First-principles data

| formula | symmetry | system | functional | remark | result |
|---|---|---|---|---|---|
| aqueous cleavage of the B-N bond of B(OH)2-NHB(NH2)2 (a cluster model of boron nitride) by HF2⁻ | - | 3 further explicit waters, etchant at 1 mol/L, associative path | ωB97M-V/C-PCM//B3LYP-D4 | this method missed its lab check | overall free-energy barrier ΔG‡ (25 °C, largest climb from the reactants or any earlier minimum) 74.3 kJ mol⁻¹; log10 k (Eyring, per bond, k in s⁻¹, 25 °C, 1 M etchant) -0.2 |
| SiH3 adsorbed on hydroxylated anatase TiO2(001), with 4.7 terminal OH per nm² | - | coverage 0.78 per nm², intact | r²SCAN+rVV10 | a self-trapped state could be lower; the gap nearly closes, so it's sensitive to the cell and method; the real surface's reconstruction is left out; a bond of the surface opens | Bader charge on the adsorbate (net, positive for electron loss) 0.85 e; vacuum energy level shift on adsorption -0.64 eV; size of the Hirshfeld-partitioned spin moment on the adsorbed species 0.00 Bohr magnetons |
| aluminum arsenide | F-43m | anti-phase boundary on the (112) plane, after sliding sideways from the ideal structure, mean of two inequivalent boundaries | PBEsol on r²SCAN geometries | not checked against measurements; the two boundaries charge each other, so it depends on their spacing | fault energy per unit area 1079 mJ/m² |
| pyridine adsorbed on diamond(100)-(2×1), with one H on each dimer atom | - | coverage 0.99 per nm², intact | HSE06-D3//r²SCAN+rVV10 | not checked against measurements | adsorption energy E_ads (negative = exothermic) -0.42 eV |
| the third transition state in the aqueous cleavage of the Si-C bond of Si(OH)3-C(SiH3)3 (a cluster model of SiC or SiCO) by HF2⁻ | - | 3 further explicit waters, etchant at 1 mol/L, associative path; at this point: 3 H transfers | ωB97M-V/SMD//B3LYP-D4 | - | IAO net charge q(Si) of the central atom 1.99 e; IAO partial charge of the leaving carbon atom -1.47 e |
| diamond cubic silicon | - | C_Si-Al_Si pair, charge -1, C3v symmetry, local vibrational mode: the 2nd highest of 2 | HSE06 at r²SCAN's lattice | - | harmonic frequency calculated in the 64-atom host supercell with one k-point 592 cm-1 |
| MgO | Fm-3m | Tc on Mg's site, in its lowest form at each charge | HSE | not checked against measurements | defect relaxation volume for q = 0 2.8 Å3 |
| perovskite-type SrHfO3 with 2 La and 1 vacancy, both on the Sr sublattice, per 8 formula units | - | lowest arrangement found, stress-free, space group Pm, pseudocubic axes a ≤ b ≤ c | DFT-LDA | not checked against measurements; includes local shifts around the defects | average polar shift of Hf in the a direction 0.010 Å; average Hf polar off-centering along b 0.000 Å; mean Hf polar displacement along the c axis 0.012 Å; ionic polarization P_ion (nominal charges) 3.7 μC/cm² |
| gaseous IrI4 | - | name: iridium tetraiodide | ωB97M-V//ωB97X-D3(BJ) | not checked against measurements | adiabatic IP 8.32 eV |
| isolated neutral Cl–Mn diatomic system | - | lowest electronic state found, classical scattering by the repulsive part of the potential, Mn striking Cl at rest, by laboratory energy | scalar-relativistic r²SCAN | not checked against measurements | S_n at 255 eV 373 eV Å²; S_n at 765 eV 665 eV Å²; S_n at 2550 eV 1120 eV Å²; S_n at 7649 eV 1560 eV Å² |
| AlMe2(OiPr) adsorbed on Si0.5Ge0.5(100), with OH on each dimer's Si and H on its Ge, on alternate sides of the row | - | coverage 0.82 per nm², intact | r²SCAN+rVV10 | one random arrangement of the alloy; at best metastable, as a reacted form is lower in r2SCAN+rVV10 | Bader charge on the adsorbate (net, positive for electron loss) 0.02 e; vacuum energy level shift on adsorption -0.31 eV |
| gas-phase reaction Se(SiH3)Cl → SeCl + SiH3 | - | - | a collision-limit estimate on ωB97M(2)//PBE0-D3(BJ) | not checked against measurements | upper-bound log10 k(p→∞) at 200 °C, with k in s⁻¹ -15.7; upper-bound log10 k(p→∞) at 300 °C, with k in s⁻¹ -10.0; upper-bound log10 k(p→∞) at 400 °C, with k in s⁻¹ -6.0 |
| lanthanum and germanium co-doped monoclinic ZrO2 (P21/c) on 6.25% and 3.12% of cation sites respectively, with 1.56% of O sites vacant for charge compensation | - | stress-free, one quasi-random Zr29La2GeO63 cell | r²SCAN | not checked against measurements | shortest axis of the pseudocubic unit cell 5.205 Å; intermediate axis length of the pseudocubic unit cell 5.234 Å; longest pseudocubic axis 5.377 Å |
| C6H14NO3⁻ dissolved in water | - | singlet, protonated at alcohol O ×2; ligand, in any protonation state: triethanolamine | B3LYP-D4/C-PCM with 12 explicit outer waters | - | mean number of H-bonds donated by the solute to the outer waters 0.0; average number of H-bonds accepted from outer-shell waters 6 |
| 2H-aluminum nitride | - | H_i-O_N pair, charge +1, spin 1/2, about Cs symmetry, nucleus: Al with 4 N at 1.88 to 1.90 Å, 3.96 Å from the atom with the most spin, mean of 2 alike | PBEsol on HSE06 geometries | this charge is never the stable one; the sign means little, as η is near 1 | ²⁷Al quadrupolar coupling constant 1.98 MHz |
| Ga2O3 | C2/m | β-gallia-type structure, axes b < c < a, β = 104°, in uniaxial strain normal to (100), lateral lattice held | r²SCAN | past the first instability in r2SCAN | lowest vibrational frequency of a small supercell strained 9% in tension (rigid translations removed, imaginary shown as negative) 2.14 THz |
| amorphous 2:1:2 indium-gallium-zinc oxide | - | O atom (bonded to 2 In, 1 Ga and 1 Zn; to 1 In, 1 Ga and 1 Zn without the defect; 3.12 Å from the defect) at an O vacancy holding one H (charge -1; as H on metal; the missing O was bonded to 2 Ga and 1 Zn; nearest metals Zn at 1.7 Å, Ga at 1.8 Å, Ga at 2.6 Å, Zn at 2.9 Å and In at 3.2 Å) | HSE06 on r²SCAN geometries | such values missed their lab check; a learned potential made the glass; it may ionize in a larger cell; metals trap two of the electrons, and in HSE06 such forms are almost never as stable as charge +1; includes a lasting rearrangement of the glass | electric quadrupole coupling constant C_Q of the O-17 nucleus -2.79 MHz |
| dimerized Ge(100) slab (2×1 reconstruction, one terminal H per dimer atom) | - | band of the rock of CH3 bonded to N (mixed with the antisymmetric deformation of CH3 bonded to N; the highest in wavenumber of 3 such; 3 modes per cell) at the reacting site after the step Ge-H* + Hf(NMe2)4 → Ge-Hf(NMe2)3* + HNMe2, 1.3 nm² cell | GGA-PBEsol | not checked against measurements; the product may have lower forms | surface-normal component of the infrared intensity per cell 19 km/mol |
| amorphous ternary oxide containing indium and zinc in a mole ratio of 1 to 2 | - | In atom (bonded to 6 O; 3.49 Å from the defect) at an O vacancy (charge 0; the missing O was bonded to 2 In and 2 Zn; nearest metals In at 1.5 Å, Zn at 1.9 Å, In at 2.6 Å, Zn at 3.0 Å and Zn at 3.0 Å) | r²SCAN | not checked against measurements; a learned potential made the glass; with the core hole its sign may differ | initial-state chemical shift of the In 1s binding energy from its mean in the defect-free film -0.08 eV; initial-state indium 1s core-electron binding energy minus that of the same atom without the defect -0.34 eV |
| elementary step *BH → *B + *H on Rh(111) | - | - | r²SCAN+rVV10//rev-vdW-DF2 | the same calculation in rev-vdW-DF2 missed its lab check; the slab's lower magnetic state isn't used | E_a from the adsorbed reactant 0.39 eV |
| gas-phase dissociative electron attachment e⁻ + SnMe2(tBu) → SnMe2 + tBu⁻ | - | - | r²SCAN-D4//ωB97X-D3(BJ) | not checked against measurements | thermochemical threshold at 0 K 1.40 eV |
| β-Si3N4(0001) surface bearing 6.0 OH and 6.0 NH per square nanometer | - | ordered monolayer of the silanetriol C11H26O3Si (O-H* + R-Si(OH)3 → O-Si(OH)2R* + H2O, R = undecyl), 4 molecules per nm², 2 per cell | r²SCAN+rVV10 on rev-vdW-DF2 geometries | not checked against measurements; the silanes aren't cross-linked | energy change per molecule on reaction of the gas with the uncoated surface (negative if energy is released) -1.18 eV |
| one Pt atom on free-standing graphene with a divacancy rebuilt as three pentagons and three heptagons | - | where it lands | r²SCAN+rVV10 | this method missed its lab check | perpendicular distance from the mid-plane of the sheet 1.96 Å |
| F on O's site in amorphous In-Ga-Zn oxide (In:Ga:Zn = 2:1:1) | - | at an O site originally bonded to Ga at 1.86 Å, Ga at 1.88 Å, Zn at 2.10 Å, In at 2.14 Å, Fermi level at the conduction band minimum, against ½F2 and ½O2 | HISS | a learned potential made the glass; not checked against measurements; one site in one model | energy required to form the defect in charge state +1 0.37 eV |